Simulation summary

With r2SCAN+rVV10 with HSE06 band edges, we obtain for rhombohedral Bi (01-12)/cubic NbRuSb (110) (remark: this method failed a lab check: a barrier's change between two metals on one substrate) an electron barrier of 0.294 eV and a hole barrier of 0.699 eV. Calculations on a Sb (0001)/TiO2-terminated BaTiO3 (001) (cubic perovskite structure) stack with r2SCAN+rVV10 with HSE06 band edges yield an electron barrier of 0.558 eV. With r2SCAN+rVV10 with HSE06 band edges, we obtain for Fm-3m Au(110) on Pnma Sr3SiO(100) (remark: this method failed a lab check: a barrier's change between two metals on one substrate) an electron barrier of 0.780 eV and a hole barrier of -0.0968 eV. With r2SCAN+rVV10 with HSE06 band edges, we obtain for 1T'-MoTe2 (001)/hexagonal LaBr3 (10-11) (remark: this method failed a lab check: a barrier's change between two metals on one substrate) an electron barrier of 1.56 eV and a hole barrier of 2.85 eV. Calculations on fcc Cu (100)/tetragonal Ba4Sb2O (001) with r2SCAN+rVV10 with HSE06 band edges (remark: this method failed a lab check: a barrier's change between two metals on one substrate) yield an electron barrier of 0.0840 eV and a hole barrier of 0.872 eV. With r2SCAN+rVV10 with HSE06 band edges, we obtain for Im-3m Fe(100) on P-4m2 InGaSb2(001) [zincblende (100)] (remark: this method failed a lab check: a barrier's change between two metals on one substrate) an electron barrier of 0.181 eV and a hole barrier of -0.0683 eV. Calculations on Fm-3m ScAs(100) on Pnma CaZrO3(001) with r2SCAN+rVV10 with HSE06 band edges (remark: this method failed a lab check: a barrier's change between two metals on one substrate) yield an electron barrier of 1.64 eV and a hole barrier of 3.99 eV. With r2SCAN with HSE06 band edges, we obtain for Cu/Ge (110) an electron barrier of 0.564 eV and a hole barrier of 0.0882 eV. In experiments on Cu on Ge, the Schottky barrier for electrons is 0.52 eV (300 K, n-type). With r2SCAN+rVV10 with HSE06 band edges, we obtain for monoclinic HfTe3 (10-1)/c-BN (110) (remark: this method failed a lab check: a barrier's change between two metals on one substrate) an electron barrier of 2.46 eV and a hole barrier of 3.33 eV. Calculations on fcc Au (100)/cubic CdTe (100) with r2SCAN+rVV10 with HSE06 band edges (remark: this method failed a lab check: a barrier's change between two metals on one substrate) yield an electron barrier of 0.683 eV and a hole barrier of 0.608 eV. Measurements on Au on CdTe find a Schottky barrier for electrons of 0.9 eV (single crystal, n-type, clean surface, approximate; one of two values found, I-V) and a Schottky barrier for holes of 0.73 eV (interface Fermi level relative to valence-band maximum). Calculations on Au/CdSe (10-10) with r2SCAN with HSE06 band edges (remark: this method failed a lab check: a barrier's change between two contacts on one III–V crystal; this method failed a lab check: a barrier's change between two nitrides or other such compounds on Si or Ge) yield an electron barrier of 0.514 eV and a hole barrier of 0.901 eV. As measured, Au on CdSe has a Schottky barrier for electrons of 0.49 eV (300 K, n-type). Calculations on Pt3Sn(111) on Al2O3(11−20) (corundum structure) with r2SCAN+rVV10 with HSE06 band edges yield an electron barrier of 3.83 eV. Calculations on bcc Ta (110)/tetragonal CsAgO (101) with r2SCAN+rVV10 with HSE06 band edges (remark: this method failed a lab check: a barrier's change between two metals on one substrate) yield an electron barrier of 0.516 eV and a hole barrier of 2.22 eV. With r2SCAN with HSE06 band edges, we obtain for Ag/ZnS (110) (remark: this method failed a lab check: a barrier's change between two contacts on one III–V crystal; this method failed a lab check: a barrier's change between two nitrides or other such compounds on Si or Ge) an electron barrier of 1.61 eV and a hole barrier of 1.75 eV. As measured, Ag on ZnS has a Schottky barrier for electrons of 1.65 eV (298 K, vacuum-cleaved surface, photoresponse). With r2SCAN+rVV10 with HSE06 band edges, we obtain for Pm-3m YMg(111) on P63/mmc CaIn2P2(0001) (remark: this method failed a lab check: a barrier's change between two metals on one substrate) an electron barrier of 0.968 eV and a hole barrier of 0.174 eV. Calculations on an Ag (111) contact to arsenene monolayer with r2SCAN+rVV10 with HSE06 band edges (remark: this method failed a lab check: a barrier's change between two contacts, against spectra) yield an electron barrier of 0.496 eV and a hole barrier of 1.61 eV. Calculations on P4/mmm TiAl(110) on Cmcm Sr2Ta2O7(010) with r2SCAN+rVV10 with HSE06 band edges (remark: this method failed a lab check: a barrier's change between two metals on one substrate) yield an electron barrier of -0.00846 eV and a hole barrier of 4.37 eV. With r2SCAN+rVV10 with HSE06 band edges, we obtain for fcc Au (110)/trigonal La2O3 (01-11), lattice match 4 (remark: this method failed a lab check: a barrier's change between two metals on one substrate) an electron barrier of 2.87 eV and a hole barrier of 2.40 eV. Calculations on hexagonal Ti (10-10)/tetragonal Ca3BN3 (110) with r2SCAN+rVV10 with HSE06 band edges (remark: this method failed a lab check: a barrier's change between two metals on one substrate) yield an electron barrier of 0.0531 eV and a hole barrier of 1.24 eV. With r2SCAN+rVV10 with HSE06 band edges, we obtain for an Y (0001) contact to MoSi2N4 monolayer (remark: this method failed a lab check: a barrier's change between two contacts, against spectra) an electron barrier of -0.130 eV and a hole barrier of 2.51 eV. With r2SCAN+rVV10 with HSE06 band edges, we obtain for tetragonal MnIr (112)/double perovskite Ca3WO6 (010) (remark: this method failed a lab check: a barrier's change between two metals on one substrate) an electron barrier of 1.23 eV and a hole barrier of 3.39 eV. With r2SCAN+rVV10 with HSE06 band edges, we obtain for tetragonal Ti5Si4 (100)/rhombohedral InSe (0001) (remark: this method failed a lab check: a barrier's change between two metals on one substrate) an electron barrier of 0.638 eV and a hole barrier of 0.486 eV. With r2SCAN+rVV10 with HSE06 band edges, we obtain for tetragonal Zr3Si (110)/M'-GdTaO4 (001) (remark: this method failed a lab check: a barrier's change between two metals on one substrate; 4f levels left out) an electron barrier of 0.763 eV and a hole barrier of 4.84 eV. Calculations on tetragonal MoSi2 (101)/orthorhombic P2O5 (100), lattice match 2 with r2SCAN+rVV10 with HSE06 band edges (remark: this method failed a lab check: a barrier's change between two metals on one substrate) yield an electron barrier of 1.56 eV and a hole barrier of 6.05 eV. Calculations on Fm-3m NbN(100) on I-42m Ag2BaGeS4(001) with r2SCAN+rVV10 with HSE06 band edges (remark: this method failed a lab check: a barrier's change between two metals on one substrate) yield an electron barrier of 0.0122 eV and a hole barrier of 1.61 eV. With r2SCAN+rVV10 with HSE06 band edges, we obtain for tetragonal Mn2Au (001)/rhombohedral NaTlO2 (10-14) (remark: this method failed a lab check: a barrier's change between two metals on one substrate) an electron barrier of -0.578 eV and a hole barrier of 2.40 eV. With r2SCAN+rVV10 with HSE06 band edges, we obtain for fcc Ag (100)/cubic BaSe (100) (remark: this method failed a lab check: a barrier's change between two metals on one substrate) an electron barrier of 0.610 eV and a hole barrier of 2.06 eV. Calculations on rhombohedral PdCoO2 (01-12)/cubic KZnF3 (110) with r2SCAN+rVV10 with HSE06 band edges (remark: this method failed a lab check: a barrier's change between two metals on one substrate) yield an electron barrier of 2.03 eV and a hole barrier of 4.35 eV. Calculations on cubic TiN (100)/cubic LaN (100) with r2SCAN+rVV10 with HSE06 band edges (remark: this method failed a lab check: a barrier's change between two metals on one substrate) yield an electron barrier of -0.608 eV and a hole barrier of 1.25 eV. Calculations on Fm-3m Fe3Si(110) on P63/m Si3N4(10-10) with r2SCAN+rVV10 with HSE06 band edges (remark: this method failed a lab check: a barrier's change between two metals on one substrate) yield an electron barrier of 3.81 eV and a hole barrier of 1.98 eV. Calculations on Tb/InAlP2 (110) with r2SCAN with HSE06 band edges (remark: this method failed a lab check: a barrier's change between two contacts on one III–V crystal; this method failed a lab check: a barrier's change between two nitrides or other such compounds on Si or Ge; 4f levels left out) yield an electron barrier of 0.906 eV and a hole barrier of 1.33 eV. Calculations on hexagonal AuSn (10-11)/monoclinic V2O5 (001) with r2SCAN+rVV10 with HSE06 band edges (remark: this method failed a lab check: a barrier's change between two metals on one substrate) yield an electron barrier of 0.315 eV and a hole barrier of 2.52 eV.